Calculated properties

Crystal	Case	Functional	Remark	Result
clean InP(110) slab	surface In atom (bonded to 3 P, and to N of the adsorbate; 0.3 Å below the adsorbate-free surface's top heavy atom) beside intact adsorbed HfCp(NMe2)3, adsorption density 0.68 nm⁻²	PBEsol ΔSCF on r2SCAN+rVV10 geometries	its lab check passed, but had no case like this	In 3d5/2 core-level shift with respect to the substrate line -0.11 eV
Si(111) with OH chemisorbed on all top-layer Si atoms, one per atom	In atom (in C2H6In; bonded to 2 C, and to O of the surface) of reacted InMe3 (split into C2H7InO (with OH from the slab, with no bond to the surface) and CH3 (on Si)), adsorption density 0.87 nm⁻²	r2SCAN ΔSCF on r2SCAN+rVV10 geometries	not checked against measurements; an idealized termination; other products may be lower; less sure, as electrons probably drifted into a level that the hole pulls down	In 3d5/2 chemical shift with respect to In bonded to 3 C in trimethylindium (TMI) vapor -0.30 eV; final-state part of the In 3d5/2 CLS vs. In bonded to 3 C in gas-phase trimethylindium -1.16 eV